Relaxed structures from a DFT study of interstitial H in amorphous In-Hf-Zn oxide (In:Hf:Zn = 3:1:2)

They can include metastable forms and reference structures, such as a clean host or a free molecule. Learned potentials proposed many of the starting structures, and made any amorphous part.

A periodic cell (HHf10In30O85Zn20, charge -1), relaxed in r2SCAN:
146
Lattice="12.2114 0 0 0 12.2114 0 0 0 12.2114" pbc="T T T"
O 9.776 0.519 0.022
O 6.319 8.648 0.019
Zn 10.735 10.945 0.103
O 3.737 10.606 0.246
O 4 1.485 0.384
O 8.867 5.17 0.405
Zn 7.449 10.133 0.641
Zn 5 12.032 0.607
In 9.243 7.653 0.812
In 1.878 1.329 0.9
O 7.479 2.632 0.854
Zn 8.016 0.697 0.993
O 9.265 9.762 0.977
Zn 10.734 1.867 1.108
O 1.881 6.211 1.115
In 6.057 6.69 1.071
In 0.169 7.275 1.139
O 4.16 7.578 1.08
O 11.532 5.096 1.172
Zn 4.866 9.374 1.202
In 1.59 10.39 1.256
Hf 5.457 2.66 1.36
O 2.318 3.376 1.413
H 11.734 10.457 1.45
O 6.256 4.704 1.709
O 6.03 0.758 2.002
Zn 0.514 3.956 2.003
O 0.159 1.882 2.158
O 7.76 7.261 2.221
In 8.457 4.216 2.287
O 10.859 7.954 2.303
O 6.319 9.837 2.491
O 2.161 11.987 2.523
O 8.566 11.873 2.591
In 2.99 6.944 2.718
O 9.811 2.648 2.773
O 1.827 8.781 2.791
Zn 9.846 10.231 2.805
O 4.874 2.803 3.293
O 3.766 5.174 3.296
O 5.393 7.214 3.595
In 6.768 11.598 3.613
In 2.817 3.422 3.693
O 9.804 5.359 3.733
In 0.473 0.483 3.836
Zn 5.626 5.04 3.761
Zn 9.615 0.866 3.871
Hf 7.038 8.345 3.856
O 10.921 11.442 3.891
O 0.781 4.463 3.952
O 7.313 4.011 4.17
In 10.577 7.351 4.219
In 11.104 3.597 4.324
O 9.071 8.87 4.287
Zn 3.337 12.072 4.352
O 2.197 1.583 4.488
In 6.222 2.151 4.748
O 5.248 0.16 4.797
Hf 1.869 9.157 4.816
O 3.666 10.05 4.813
O 7.913 0.884 4.923
O 2.389 7.029 4.875
O 11.173 1.602 5.094
Zn 4.31 6.862 5.248
O 11.994 8.621 5.177
O 1.186 11.073 5.163
O 6.899 9.883 5.28
In 8.527 5.224 5.434
O 7.432 7.173 5.592
Zn 11.313 10.624 5.593
O 3.141 3.864 5.837
O 5.444 5.406 5.934
In 1.564 5.293 6.042
O 10.15 3.931 6.169
O 9.922 6.97 6.229
In 5.12 10.375 6.305
In 2.212 2.115 6.636
O 0.552 3.449 6.592
Hf 8.7 8.664 6.602
O 3.355 0.293 6.726
O 4.978 8.033 6.666
O 9.371 10.707 6.699
O 6.028 2.539 6.753
In 8.164 0.169 6.869
O 1.949 8.806 6.915
Hf 11.305 2.118 7.231
Zn 4.573 4.05 7.187
In 12.096 8.231 7.316
O 0.697 0.889 7.386
O 0.119 6.089 7.411
Hf 6.36 6.457 7.432
O 12.015 10.429 7.438
In 1.8 11.185 7.416
O 8.098 5.14 7.489
O 6.357 11.651 7.628
O 9.18 1.784 7.68
In 10.422 5.199 7.836
O 2.785 6.185 7.793
In 4.933 1.044 7.86
O 3.857 10.165 8
Hf 3.541 8.094 8.114
O 7.521 8.068 8.145
O 10.119 8.726 8.133
In 7.488 3.212 8.287
O 3.604 2.648 8.432
O 5.827 4.701 8.624
O 11.214 3.374 8.806
In 10.463 10.912 8.758
O 5.251 7.185 9.065
O 11.269 0.656 9.347
O 6.538 1.603 9.32
In 1.35 6.022 9.33
O 0.347 7.872 9.412
O 8.663 11.834 9.471
O 1.75 11.015 9.588
O 10.198 5.866 9.751
O 5.959 9.973 9.934
Hf 6.722 11.861 9.886
O 4.551 0.206 9.963
O 8.547 3.369 10.143
In 10.428 7.963 10.057
O 3.119 8.503 10.08
Zn 0.268 3.005 10.201
Zn 4.83 5.386 10.163
In 3.756 10.505 10.204
Zn 0.742 0.291 10.32
In 9.667 1.58 10.301
Hf 6.704 8.132 10.259
Zn 0.845 9.471 10.436
In 3.887 2.186 10.509
O 11.09 10.025 10.591
O 0.523 4.87 10.845
O 3.041 5.705 10.758
O 1.774 2.04 10.866
O 8.555 8.122 10.944
O 6.394 6.149 11.234
O 5.183 3.55 11.533
In 7.259 4.198 11.519
O 10.934 2.892 11.612
Hf 10.68 4.934 11.554
Zn 2.887 7.495 11.772
O 10.921 7.082 11.895
O 6.836 11.774 11.924
Zn 2.146 4.665 12.145
O 1.31 8.728 12.194
O 0.85 11.972 12.185

A periodic cell (HHf10In30O85Zn20, charge -1), relaxed in HSE06:
146
Lattice="12.2114 0 0 0 12.2114 0 0 0 12.2114" pbc="T T T"
O 9.775 0.532 0.024
O 6.316 8.634 0.005
O 1.314 8.729 0
Zn 10.712 10.94 0.093
O 3.752 10.593 0.242
O 3.992 1.489 0.377
O 8.871 5.126 0.405
Zn 7.437 10.124 0.636
Zn 4.998 12.039 0.575
In 9.259 7.683 0.827
In 1.887 1.334 0.913
O 7.463 2.639 0.864
Zn 8.005 0.701 0.985
In 6.077 6.683 1.044
O 9.26 9.776 0.998
Zn 10.741 1.884 1.1
O 1.879 6.216 1.139
In 0.17 7.267 1.123
O 4.178 7.547 1.086
O 11.562 5.09 1.157
Zn 4.862 9.35 1.2
In 1.589 10.396 1.267
Hf 5.446 2.662 1.357
O 2.334 3.378 1.422
H 11.747 10.462 1.446
O 6.243 4.713 1.712
O 6.009 0.764 1.991
Zn 0.537 3.959 2.021
O 0.166 1.884 2.148
O 7.758 7.273 2.198
In 8.447 4.211 2.286
O 10.878 7.92 2.304
O 6.318 9.842 2.483
O 2.146 11.993 2.533
O 8.537 11.89 2.6
In 2.996 6.95 2.723
O 9.811 2.664 2.766
O 1.876 8.798 2.803
Zn 9.808 10.273 2.83
O 4.881 2.823 3.299
O 3.746 5.194 3.356
O 5.393 7.221 3.602
In 6.737 11.605 3.599
In 2.822 3.428 3.719
Zn 5.628 5.035 3.746
O 9.796 5.369 3.735
In 0.474 0.499 3.834
Zn 9.6 0.888 3.875
Hf 7.033 8.345 3.85
O 10.915 11.475 3.898
O 0.771 4.446 3.968
O 7.328 4.01 4.167
In 10.57 7.364 4.22
In 11.087 3.618 4.306
O 9.069 8.875 4.279
Zn 3.327 12.077 4.38
O 2.191 1.596 4.499
In 6.225 2.152 4.744
O 5.245 0.179 4.786
Hf 1.869 9.157 4.828
O 3.659 10.062 4.845
O 7.899 0.879 4.924
O 2.375 7.035 4.891
O 11.185 1.638 5.072
Zn 4.304 6.836 5.246
O 11.992 8.618 5.186
O 1.175 11.075 5.162
O 6.88 9.88 5.26
In 8.532 5.226 5.433
O 7.438 7.172 5.589
Zn 11.323 10.625 5.588
O 3.123 3.865 5.857
O 5.451 5.396 5.933
In 1.56 5.297 6.063
O 10.172 3.952 6.163
O 9.919 6.968 6.216
In 5.125 10.345 6.311
In 2.199 2.117 6.649
O 0.567 3.468 6.638
Hf 8.708 8.649 6.606
O 3.331 0.299 6.745
O 6.02 2.528 6.74
O 4.974 8.014 6.668
O 9.359 10.693 6.708
In 8.162 0.154 6.857
O 1.945 8.825 6.931
Hf 11.294 2.141 7.202
Zn 4.584 4.028 7.18
In 12.104 8.241 7.326
O 0.67 0.894 7.366
O 0.113 6.104 7.415
Hf 6.36 6.444 7.426
O 12.005 10.431 7.444
In 1.782 11.193 7.417
O 8.1 5.116 7.473
O 9.177 1.774 7.631
O 6.356 11.644 7.609
In 4.932 1.031 7.846
In 10.432 5.195 7.842
O 2.768 6.202 7.808
O 3.876 10.159 8.002
O 7.533 8.045 8.147
Hf 3.546 8.1 8.12
O 10.128 8.714 8.133
In 7.484 3.193 8.27
O 3.614 2.623 8.437
O 5.83 4.697 8.613
O 11.184 3.36 8.802
In 10.465 10.915 8.764
O 5.258 7.184 9.066
O 6.531 1.581 9.277
In 1.351 6.041 9.338
O 11.274 0.635 9.382
O 0.342 7.873 9.42
O 8.67 11.842 9.462
O 1.76 11.008 9.578
O 10.198 5.863 9.75
O 5.98 9.965 9.927
Hf 6.727 11.855 9.869
O 4.561 0.195 9.972
O 8.511 3.316 10.131
In 10.421 7.955 10.054
O 3.128 8.51 10.085
Zn 0.263 3.011 10.189
Zn 4.836 5.388 10.159
In 3.761 10.503 10.198
Zn 0.766 0.288 10.33
In 9.684 1.579 10.305
Hf 6.717 8.126 10.252
Zn 0.844 9.471 10.446
In 3.885 2.169 10.504
O 11.083 10.015 10.586
O 0.526 4.875 10.826
O 3.043 5.716 10.763
O 1.779 2.049 10.854
O 8.563 8.129 10.959
O 6.417 6.126 11.226
O 5.193 3.528 11.519
In 7.267 4.175 11.513
O 10.929 2.902 11.6
Hf 10.687 4.941 11.563
Zn 2.899 7.502 11.778
O 10.908 7.085 11.9
O 6.843 11.772 11.911
Zn 2.142 4.68 12.15
O 0.906 11.972 12.19

A periodic cell (HHf10In30O85Zn20, charge -1), relaxed in r2SCAN:
146
Lattice="12.2114 0 0 0 12.2114 0 0 0 12.2114" pbc="T T T"
O 6.379 8.685 0.07
O 0.18 11.73 0.204
H 3.618 10.983 0.34
O 8.865 5.173 0.351
O 4.101 1.381 0.464
Zn 7.493 10.204 0.662
O 7.444 2.732 0.804
In 9.23 7.672 0.76
In 1.894 1.183 0.884
O 9.368 9.817 0.921
Zn 7.998 0.798 1.048
Zn 10.728 1.813 1.036
Zn 5.152 11.97 1.02
O 11.546 5.018 1.083
O 1.945 6.22 1.065
In 5.994 6.782 1.109
In 0.117 7.09 1.088
O 4.133 7.822 1.083
O 2.351 3.305 1.347
Zn 4.943 9.614 1.261
In 1.428 10.286 1.258
Hf 5.442 2.716 1.37
O 6.178 4.768 1.679
Zn 0.51 3.845 1.907
O 0.163 1.851 2.073
O 6.223 0.943 2.187
In 8.463 4.24 2.235
O 7.809 7.205 2.211
O 10.88 7.949 2.243
O 2.025 11.917 2.434
O 6.634 9.82 2.568
O 8.63 11.902 2.615
O 9.818 2.659 2.708
In 2.996 7.015 2.68
O 1.746 8.796 2.801
Zn 9.767 10.217 2.815
O 4.845 2.861 3.314
O 3.722 5.224 3.29
O 5.398 7.233 3.53
In 2.791 3.438 3.645
Zn 5.588 4.996 3.728
O 9.818 5.352 3.702
In 6.871 11.564 3.721
In 0.482 0.474 3.791
O 0.777 4.465 3.842
Hf 7.094 8.289 3.841
O 11.02 11.347 3.769
Zn 9.627 0.889 3.854
O 7.313 4.003 4.113
In 10.601 7.336 4.173
In 11.114 3.6 4.274
O 9.111 8.855 4.274
O 2.211 1.567 4.437
Zn 3.346 12.071 4.558
In 6.238 2.119 4.7
O 5.29 0.13 4.829
O 2.397 7.048 4.844
Hf 1.874 9.16 4.822
O 3.688 10.029 4.835
O 7.95 0.872 4.987
O 11.151 1.569 5.004
O 12.001 8.601 5.142
Zn 4.323 6.853 5.197
O 1.233 11.093 5.16
In 8.504 5.212 5.392
O 6.953 9.803 5.354
Zn 11.282 10.586 5.514
O 7.426 7.144 5.596
O 3.115 3.865 5.818
O 5.432 5.404 5.916
In 1.563 5.313 5.975
O 10.104 3.879 6.118
O 9.917 6.932 6.182
In 5.154 10.297 6.331
O 0.49 3.454 6.419
In 2.162 2.141 6.609
Hf 8.671 8.657 6.58
O 3.299 0.331 6.709
O 5.999 2.556 6.719
O 4.939 8.01 6.661
O 9.353 10.705 6.651
O 1.912 8.76 6.902
In 8.136 0.153 6.96
Hf 11.259 2.15 7.159
Zn 4.54 4.057 7.175
O 0.623 0.919 7.337
O 0.117 6.057 7.346
In 12.07 8.201 7.276
O 11.968 10.41 7.346
Hf 6.337 6.464 7.428
In 1.715 11.222 7.385
O 8.079 5.135 7.452
O 6.293 11.647 7.624
O 9.178 1.795 7.732
In 4.914 1.068 7.83
In 10.416 5.189 7.752
O 2.77 6.15 7.778
O 3.783 10.155 7.946
Hf 3.487 8.06 8.111
O 7.487 8.078 8.138
O 10.101 8.69 8.077
In 7.45 3.244 8.271
O 3.554 2.645 8.468
O 5.798 4.719 8.615
In 10.436 10.889 8.683
O 11.292 3.356 8.754
O 5.217 7.207 9.067
O 6.577 1.607 9.305
In 1.312 5.946 9.3
O 11.216 0.585 9.419
O 0.313 7.799 9.366
O 8.588 11.771 9.357
O 1.592 10.987 9.515
O 10.207 5.83 9.669
O 4.54 0.221 9.868
Hf 6.675 11.873 9.938
In 10.387 7.92 10.001
O 5.875 9.992 9.978
O 8.54 3.458 10.121
O 3.038 8.527 10.067
In 3.649 10.56 10.055
In 9.577 1.602 10.203
Zn 0.263 2.854 10.226
Zn 4.783 5.384 10.155
Hf 6.652 8.158 10.281
Zn 0.816 9.38 10.397
Zn 0.559 0.062 10.517
O 11.027 9.957 10.488
In 3.849 2.1 10.564
O 3.007 5.742 10.742
O 0.54 4.752 10.806
O 8.528 8.113 10.91
O 1.71 1.761 10.975
O 6.315 6.193 11.257
O 10.91 2.846 11.545
O 5.104 3.551 11.512
In 7.202 4.255 11.493
Hf 10.629 4.871 11.454
O 10.867 7.011 11.834
Zn 2.855 7.536 11.775
O 6.893 11.854 11.944
O 2.81 11.065 11.974
O 9.619 0.6 12.148
Zn 2.181 4.648 12.129
Zn 10.525 11.044 12.06
O 1.14 8.659 12.198

A periodic cell (HHf10In30O85Zn20, charge -1), relaxed in HSE06:
146
Lattice="12.2114 0 0 0 12.2114 0 0 0 12.2114" pbc="T T T"
O 6.376 8.674 0.058
O 0.183 11.698 0.202
H 3.617 10.951 0.316
O 8.873 5.125 0.352
O 4.085 1.386 0.456
Zn 7.484 10.199 0.655
O 7.423 2.74 0.813
In 9.247 7.713 0.772
In 1.896 1.216 0.894
O 9.368 9.836 0.935
Zn 7.983 0.803 1.028
Zn 10.727 1.835 1.027
Zn 5.139 11.972 1.006
O 11.581 5.027 1.075
O 1.936 6.226 1.095
In 6.017 6.775 1.087
In 0.12 7.1 1.08
O 4.151 7.783 1.087
Zn 4.94 9.589 1.273
In 1.448 10.294 1.253
Hf 5.426 2.721 1.366
O 2.373 3.322 1.364
O 6.164 4.776 1.683
Zn 0.539 3.862 1.932
O 0.166 1.864 2.06
O 6.198 0.951 2.173
In 8.448 4.235 2.234
O 7.81 7.222 2.187
O 10.896 7.93 2.249
O 2 11.939 2.41
O 6.635 9.829 2.573
O 8.603 11.925 2.614
O 9.812 2.675 2.699
In 3.001 7.018 2.685
O 1.79 8.818 2.807
Zn 9.739 10.259 2.831
O 4.852 2.881 3.321
O 3.707 5.243 3.35
O 5.405 7.237 3.536
In 2.802 3.444 3.68
Zn 5.594 4.998 3.716
O 9.809 5.365 3.697
In 6.846 11.582 3.704
In 0.487 0.489 3.784
Hf 7.093 8.292 3.839
O 11.006 11.389 3.781
Zn 9.617 0.904 3.858
O 0.769 4.437 3.869
O 7.331 4.004 4.112
In 11.088 3.622 4.241
In 10.594 7.35 4.175
O 9.11 8.862 4.269
O 2.207 1.573 4.451
Zn 3.349 12.083 4.616
In 6.243 2.128 4.699
O 5.294 0.156 4.819
Hf 1.877 9.161 4.834
O 2.382 7.052 4.857
O 3.684 10.044 4.868
O 7.938 0.867 4.985
O 11.168 1.612 4.979
O 12.001 8.602 5.147
Zn 4.316 6.824 5.191
O 1.222 11.095 5.156
In 8.515 5.219 5.391
O 6.946 9.791 5.35
Zn 11.29 10.585 5.51
O 7.433 7.139 5.59
O 3.101 3.863 5.839
O 5.44 5.392 5.914
In 1.561 5.316 6.005
O 10.135 3.907 6.106
O 9.913 6.931 6.168
In 5.166 10.257 6.34
O 0.517 3.477 6.49
In 2.152 2.143 6.631
Hf 8.676 8.644 6.582
O 3.275 0.334 6.732
O 5.989 2.543 6.709
O 4.937 7.986 6.661
O 9.344 10.691 6.664
In 8.134 0.139 6.949
O 1.907 8.775 6.916
Hf 11.251 2.176 7.121
Zn 4.553 4.035 7.166
O 0.594 0.922 7.32
In 12.075 8.209 7.285
O 8.083 5.108 7.438
O 0.106 6.073 7.354
Hf 6.34 6.449 7.422
O 11.956 10.409 7.353
In 1.687 11.232 7.385
O 6.291 11.639 7.602
O 9.176 1.782 7.684
In 4.914 1.052 7.821
In 10.423 5.184 7.765
O 2.751 6.159 7.792
O 3.802 10.141 7.943
Hf 3.491 8.061 8.111
O 7.498 8.053 8.139
O 10.108 8.674 8.075
In 7.442 3.223 8.254
O 3.558 2.616 8.477
O 5.799 4.712 8.604
In 10.433 10.887 8.689
O 11.244 3.329 8.758
O 5.225 7.201 9.065
O 6.559 1.585 9.263
In 1.315 5.968 9.311
O 8.591 11.78 9.342
O 0.307 7.799 9.375
O 11.218 0.552 9.464
O 1.602 10.981 9.504
O 10.209 5.824 9.677
O 4.545 0.205 9.868
Hf 6.679 11.866 9.92
In 10.378 7.912 9.998
O 5.897 9.982 9.963
In 3.655 10.551 10.034
O 8.496 3.405 10.102
O 3.048 8.526 10.063
In 9.604 1.611 10.195
Zn 0.256 2.857 10.218
Zn 4.792 5.384 10.153
Hf 6.664 8.148 10.274
Zn 0.806 9.382 10.405
Zn 0.584 0.053 10.534
O 11.013 9.943 10.48
In 3.856 2.077 10.559
O 3.012 5.754 10.748
O 0.55 4.751 10.784
O 8.534 8.115 10.923
O 1.716 1.766 10.987
O 6.339 6.169 11.251
O 10.907 2.864 11.538
O 5.111 3.531 11.499
In 7.213 4.232 11.486
Hf 10.647 4.887 11.475
O 10.858 7.022 11.845
Zn 2.866 7.543 11.78
O 6.896 11.85 11.928
O 2.822 11.023 11.951
Zn 10.524 11.056 12.047
O 9.619 0.619 12.141
Zn 2.179 4.669 12.136
O 1.149 8.658 12.21

A periodic cell (HHf10In30O85Zn20, charge -1), relaxed in r2SCAN:
146
Lattice="12.2114 0 0 0 12.2114 0 0 0 12.2114" pbc="T T T"
Zn 2.195 4.714 0.001
O 3.994 1.316 0.248
O 3.82 10.559 0.169
O 0.511 11.671 0.171
O 8.879 5.112 0.374
Zn 7.589 10.188 0.634
Zn 5.097 11.997 0.568
O 7.336 2.672 0.835
In 9.325 7.726 0.808
In 1.922 1.405 0.924
O 9.453 9.864 0.924
Zn 7.98 0.793 0.993
In 6.146 6.691 0.978
O 4.21 7.59 0.987
Zn 10.799 1.956 1.07
Zn 5.01 9.371 1.114
O 3.027 3.423 1.205
In 0.242 7.403 1.201
In 1.882 10.403 1.207
Hf 5.221 2.692 1.322
O 11.591 5.101 1.275
O 1.828 6.121 1.445
O 6.142 4.745 1.718
O 5.945 0.803 2.01
O 0.229 1.758 2.058
O 7.786 7.334 2.146
H 3.743 4.81 2.211
In 8.367 4.159 2.252
O 10.896 8.075 2.338
O 6.39 9.848 2.425
Zn 0.748 4.724 2.523
O 8.533 11.859 2.537
O 2.291 12.021 2.452
O 9.806 2.65 2.684
In 3.144 7.18 2.734
O 1.801 8.877 2.758
Zn 9.831 10.136 2.859
O 3.78 5.213 3.101
O 4.738 2.826 3.314
O 9.583 5.352 3.63
O 5.365 7.278 3.565
In 6.742 11.611 3.578
In 2.623 3.349 3.669
In 0.455 0.483 3.775
Zn 9.588 0.883 3.768
Zn 5.621 5.04 3.796
Hf 7.093 8.353 3.832
O 10.951 11.391 3.801
In 11.113 3.715 4.234
O 7.24 3.946 4.164
In 10.751 7.171 4.214
O 0.052 5.626 4.299
O 9.113 8.774 4.295
Zn 3.335 12.063 4.323
O 2.187 1.479 4.527
In 6.148 2.127 4.701
O 5.224 0.135 4.81
O 2.529 7.108 4.797
Hf 1.834 9.196 4.837
O 3.651 10.056 4.789
O 7.885 0.882 4.876
O 11.11 1.625 4.923
O 11.988 8.648 5.217
O 6.89 9.915 5.183
O 1.165 11.098 5.151
Zn 4.387 7.015 5.285
In 8.474 5.202 5.394
O 7.41 7.177 5.577
Zn 11.31 10.602 5.559
O 3.051 3.946 5.784
O 5.409 5.452 5.877
In 1.464 5.412 5.956
O 10.083 3.926 6.117
O 0.461 3.469 6.188
O 9.922 6.892 6.228
In 5.123 10.405 6.266
In 2.14 2.168 6.608
Hf 8.777 8.588 6.565
O 9.416 10.658 6.64
O 5.939 2.584 6.701
O 5.044 8.119 6.704
In 8.178 0.11 6.797
O 3.296 0.365 6.772
O 1.965 8.762 6.881
Hf 11.225 2.191 7.018
Zn 4.477 4.112 7.144
O 0.578 0.956 7.325
In 12.139 8.224 7.34
Hf 6.359 6.456 7.424
O 12.053 10.43 7.449
In 1.764 11.278 7.449
O 8.072 5.133 7.466
O 0.127 6.065 7.492
O 9.205 1.733 7.607
O 6.35 11.66 7.573
In 4.915 1.083 7.83
In 10.404 5.192 7.827
O 2.795 6.201 7.784
O 3.804 10.204 7.94
O 7.58 8.013 8.141
Hf 3.548 8.103 8.095
O 10.165 8.683 8.115
In 7.442 3.203 8.198
O 3.512 2.688 8.431
O 5.769 4.71 8.556
O 11.351 3.35 8.66
In 10.485 10.899 8.736
O 5.264 7.196 9.063
O 6.564 1.584 9.23
In 1.36 5.979 9.342
O 0.409 7.862 9.436
O 8.663 11.786 9.389
O 11.27 0.549 9.537
O 1.758 11.053 9.652
O 10.307 5.8 9.794
Hf 6.742 11.86 9.829
O 4.575 0.227 9.887
O 5.989 9.964 9.871
O 8.515 3.343 10.025
In 10.48 7.905 10.043
O 3.132 8.57 10.024
In 3.798 10.542 10.112
In 9.652 1.603 10.244
Zn 0.239 2.954 10.188
Zn 4.837 5.348 10.163
Hf 6.771 8.13 10.201
Zn 0.859 9.47 10.447
Zn 0.672 0.176 10.525
In 3.811 2.162 10.483
O 11.099 9.966 10.551
O 3.062 5.793 10.803
O 0.625 4.797 10.901
O 8.621 8.099 10.941
O 1.688 1.895 10.974
O 6.449 6.128 11.166
O 5.169 3.54 11.412
O 10.915 2.933 11.547
In 7.278 4.142 11.461
Hf 10.767 4.963 11.685
Zn 2.997 7.573 11.664
O 11.017 7.119 11.934
O 6.885 11.775 11.881
Zn 10.687 11.111 12.105
O 9.712 0.625 12.204
O 1.411 8.719 12.207
O 6.439 8.673 12.18

A periodic cell (HHf10In30O85Zn20, charge -1), relaxed in HSE06:
146
Lattice="12.2114 0 0 0 12.2114 0 0 0 12.2114" pbc="T T T"
O 1.413 8.71 0.012
O 3.999 1.329 0.25
O 3.821 10.559 0.175
O 0.479 11.592 0.169
O 8.893 5.069 0.37
Zn 7.577 10.176 0.626
Zn 5.097 12.006 0.556
O 7.327 2.679 0.841
In 9.34 7.754 0.823
Zn 7.967 0.794 0.986
In 1.958 1.459 0.953
In 6.158 6.685 0.96
O 4.227 7.568 0.991
O 9.446 9.871 0.951
Zn 10.8 1.964 1.065
Zn 5.005 9.353 1.105
O 3.054 3.447 1.18
O 11.633 5.086 1.248
In 0.239 7.376 1.171
In 1.886 10.409 1.211
Hf 5.221 2.71 1.323
O 1.839 6.143 1.443
O 6.16 4.756 1.724
O 5.934 0.815 2.008
O 0.234 1.728 2.034
O 7.78 7.351 2.124
In 8.358 4.159 2.25
H 3.706 4.797 2.223
O 10.921 8.026 2.333
O 6.39 9.862 2.408
O 2.289 12.043 2.435
Zn 0.786 4.729 2.522
O 8.51 11.878 2.551
O 9.805 2.668 2.678
In 3.153 7.186 2.736
O 1.863 8.908 2.768
Zn 9.778 10.198 2.887
O 3.779 5.223 3.097
O 4.743 2.846 3.326
O 9.569 5.354 3.627
O 5.354 7.305 3.571
In 6.717 11.619 3.569
In 2.624 3.352 3.722
In 0.456 0.499 3.773
Zn 9.575 0.91 3.78
Zn 5.614 5.02 3.792
Hf 7.085 8.359 3.824
O 10.938 11.43 3.82
In 11.079 3.738 4.216
O 7.251 3.939 4.167
In 10.756 7.168 4.214
O 0.034 5.597 4.303
O 9.109 8.784 4.289
Zn 3.328 12.066 4.324
O 2.18 1.474 4.552
In 6.15 2.127 4.704
O 5.218 0.153 4.801
O 2.517 7.109 4.799
Hf 1.838 9.201 4.843
O 3.644 10.075 4.819
O 7.872 0.876 4.883
O 11.131 1.678 4.896
O 1.149 11.095 5.137
O 11.991 8.636 5.227
O 6.859 9.925 5.15
Zn 4.381 7.008 5.285
In 8.474 5.204 5.391
O 7.413 7.181 5.57
Zn 11.318 10.597 5.557
O 3.04 3.943 5.812
O 5.411 5.45 5.868
In 1.45 5.407 5.962
O 10.096 3.945 6.112
O 9.916 6.874 6.205
O 0.48 3.483 6.251
In 5.124 10.395 6.27
In 2.128 2.162 6.632
Hf 8.792 8.569 6.563
O 5.929 2.572 6.696
O 5.044 8.109 6.706
O 9.403 10.644 6.655
In 8.176 0.097 6.793
O 3.273 0.369 6.81
O 1.967 8.786 6.894
Hf 11.219 2.211 7
Zn 4.493 4.093 7.136
O 0.553 0.954 7.316
O 8.068 5.11 7.448
Hf 6.362 6.449 7.416
In 12.158 8.236 7.353
O 0.125 6.082 7.491
O 12.046 10.434 7.456
In 1.749 11.282 7.46
O 9.199 1.726 7.562
O 6.347 11.659 7.558
In 4.911 1.076 7.83
In 10.419 5.189 7.822
O 2.781 6.226 7.79
O 3.819 10.203 7.945
O 7.595 7.991 8.139
Hf 3.557 8.112 8.102
O 10.181 8.658 8.102
In 7.439 3.189 8.19
O 3.516 2.667 8.452
O 5.773 4.708 8.543
O 11.318 3.332 8.668
In 10.485 10.901 8.742
O 5.278 7.194 9.061
O 6.552 1.571 9.199
In 1.365 6 9.339
O 0.407 7.864 9.446
O 8.667 11.799 9.376
O 11.273 0.523 9.579
O 1.762 11.045 9.654
O 10.301 5.797 9.781
Hf 6.745 11.855 9.816
O 4.584 0.216 9.9
O 6.011 9.959 9.86
O 8.491 3.296 10.022
In 10.467 7.894 10.035
O 3.157 8.577 10.031
In 3.8 10.541 10.108
Zn 0.243 2.95 10.188
Zn 4.85 5.347 10.161
Hf 6.782 8.124 10.195
In 9.672 1.6 10.256
In 3.822 2.148 10.488
Zn 0.838 9.475 10.472
O 11.07 9.946 10.537
Zn 0.688 0.164 10.562
O 3.066 5.806 10.79
O 0.63 4.799 10.868
O 1.697 1.887 10.998
O 8.625 8.101 10.955
O 6.469 6.108 11.165
O 5.184 3.529 11.4
O 10.919 2.936 11.539
In 7.29 4.126 11.459
Hf 10.773 4.964 11.679
Zn 3.005 7.579 11.671
O 10.997 7.113 11.93
O 6.884 11.772 11.872
Zn 10.683 11.102 12.108
O 9.705 0.63 12.206
Zn 2.201 4.738 12.199
O 6.431 8.662 12.163
